Mn₂IrSn in F4̄3m
functional: DFT (PBEsol)
remark: not the ground state; without LO-TO splitting
ω_max(Γ): 229 1/cm

InGa₂PAs₂ in Cm
functional: LMBJ
calculated smallest valence-to-conduction band gap at the same k-point: 1.318 eV

GaPS₂Se₂ in P1
functional: HISS
calculated smallest valence-to-conduction band gap at the same k-point: 3.780 eV

HfIn₂Ga in I4̄m2
functional: PET-OMat-S (machine-learned potential)
arithmetic mean of the Voigt and Reuss shear moduli: 32.31 GPa
Hill-averaged Young's modulus: 84.79 GPa
elastic stiffness constant C11: 108.2 GPa
elastic stiffness constant C12: 65.75 GPa
elastic stiffness constant C13: 52.66 GPa
elastic stiffness constant C33: 119.1 GPa

Cd4ZnTe5 in R3m
functional: AM05
enthalpy of formation: -0.32 eV atom⁻¹

Ta₃MoC₄ in Pmmm
functional: DFT (r2SCAN)
enthalpy of formation: -0.53 eV atom⁻¹

HgZn₃SSe₃ in P3m1
functional: hybrid DFT (HSE06)
calculated smallest valence-to-conduction band gap at the same k-point: 1.153 eV

Cs₂PbF₆ in P3̄m1, P = 1.5 GPa
functional: DFT (r2SCAN)
static dielectric constant: 6.1

Lu2SiSe in P4/mmm
functional: DFT (PBEsol)
remark: without LO-TO splitting
ω_max(Γ): 297 1/cm

Rb2Au2HfS4 in C222
functional: HISS+SOC
mean atomic volume: 26.9 Å3/atom

InGa₃Al₂As₆ in Cm
functional: DFT (r2SCAN)
enthalpy of formation: -0.49 eV atom⁻¹

LiCa₂PSe in P4/mmm
functional: DFT (r2SCAN)
mean atomic volume: 26.2 Å3/atom